Calculated properties

With DFT-r2SCAN, we obtain for RbLaSTe [R3m] a wavenumber of the lowest-lying optical phonon at the Brillouin zone centre (negative if imaginary) of 67.34 cm⁻¹, an average κ_L at room temperature of 2.019 W/(m K), a κ_L (⊥ c, 300 K) of 2.435 W/(m K), a κ_L along the c axis at room temperature of 1.186 W/(m K) and a mean phonon thermal conductivity κ_ph at room temperature, excluding phonon-isotope scattering of 2.038 W/(m K).
With PET-OMat-S (machine-learned potential), we obtain for B19 TiAu [Pmma, #51] ((100) biaxial strain, ε_∥ = -3%, ε_⊥ = 0) a wavenumber of the lowest-lying optical phonon at the Brillouin zone centre (negative if imaginary) of 77.57 cm⁻¹.
With DFT-PBEsol, we obtain for AuVS2 [R-3m, #166] a wavenumber of the lowest-lying optical phonon at the Brillouin zone centre (negative if imaginary) of 85.19 cm⁻¹.
Calculations on ordered Ta0.5Nb0.5PtS3Se [Cm, #8] (-3% (001) biaxial strain) with r2SCAN+D3(BJ) yield a wavenumber of the lowest-lying optical phonon at the Brillouin zone centre (negative if imaginary) of 66.28 cm⁻¹.
With DFT-r2SCAN, we obtain for ordered Mg0.4Zn0.6S0.2Te0.8 [R3m, #160] a wavenumber of the lowest-lying optical phonon at the Brillouin zone centre (negative if imaginary) of 25.19 cm⁻¹.
Calculations on HfZrMoRh [P4mm, #99] (pressurized to 9 GPa) with DFT-HSE06 yield a wavenumber of the lowest-lying optical phonon at the Brillouin zone centre (negative if imaginary) of 93.94 cm⁻¹.
Calculations on YPb2 [Cmcm, #63] ((100) biaxial strain, ε_∥ = +1.5%, ε_⊥ = 0) with DFT-PBEsol yield a wavenumber of the lowest-lying optical phonon at the Brillouin zone centre (negative if imaginary) of 32.06 cm⁻¹.
Calculations on cubic BaFeO3 (+1.2% (111) biaxial strain) with DFT-r2SCAN yield a wavenumber of the lowest-lying optical phonon at the Brillouin zone centre (negative if imaginary) of -108.0 cm⁻¹.
Calculations on Li2MgThTe4 [P2/m, #10] with PET-OMat-S (machine-learned potential) yield a wavenumber of the lowest-lying optical phonon at the Brillouin zone centre (negative if imaginary) of 40.61 cm⁻¹.
Calculations on PdRuF6 [R-3, #148] ((0001) biaxial strain, ε_∥ = +1%, ε_⊥ = 0) with SevenNet-0 (machine-learned potential) yield a wavenumber of the lowest-lying optical phonon at the Brillouin zone centre (negative if imaginary) of 108.7 cm⁻¹.
With DFT-PBEsol, we obtain for AgLi4NBr2 [R-3m, #166] a wavenumber of the lowest-lying optical phonon at the Brillouin zone centre (negative if imaginary) of 52.69 cm⁻¹.
With HISS, we obtain for TiPd5P [P4/mmm] a wavenumber of the lowest-lying optical phonon at the Brillouin zone centre (negative if imaginary) of 95.02 cm⁻¹.
With DFT-HSE06, we obtain for ZnAlPSe [R3m] a wavenumber of the lowest-lying optical phonon at the Brillouin zone centre (negative if imaginary) of 83.16 cm⁻¹.
With DFT-r2SCAN, we obtain for ScIn2GaN4 [C2/m] a wavenumber of the lowest-lying optical phonon at the Brillouin zone centre (negative if imaginary) of 90.78 cm⁻¹, an average high-frequency dielectric constant of 8.619 and a long-wavelength refractive index n_∞ averaged over polarisation directions of 2.936.
Calculations on LaTi2Al4 [I4/mmm, #139] with DFT-HSE06 yield a wavenumber of the lowest-lying optical phonon at the Brillouin zone centre (negative if imaginary) of 123.7 cm⁻¹.
With DFT-PBEsol, we obtain for lithium hexahydridoplatinate(IV) [Fm-3m, #225] (+3.6% (001) biaxial strain) a wavenumber of the lowest-lying optical phonon at the Brillouin zone centre (negative if imaginary) of 136.0 cm⁻¹, an average high-frequency dielectric constant of 4.283, a long-wavelength refractive index n_∞ averaged over polarisation directions of 2.070 and a refractive index difference n_e − n_o of 0.000.